Simulation summary

With N12-SX, we obtain for HgPbS2 in P-4m2 (remark: doubtful: the cell and its end members may not have kept one structure) a mixing enthalpy with respect to F-43m HgS and F-43m PbS of 31.79 meV atom⁻¹.